DFT results

compound	space group	system	theory	remark	energy relative to the parallel start [meV per Co atom]
IrRhCoCu	P3m1, trigonal	up-up-down-down magnetic structure	LDA	doubtful	194.3
CoCu3	Cmcm, orthorhombic	up-up-down-down magnetic structure	HISS	doubtful: the result may owe much to the strain of another method's geometry	21.88
Rh4CoSi2	R-3m, rhombohedral	spiral magnetic structure, 120° turn angle	PBEsol	doubtful	-9.692
Co2Ir3Al4	Pmmm, orthorhombic	uud state	PBEsol	doubtful	36.41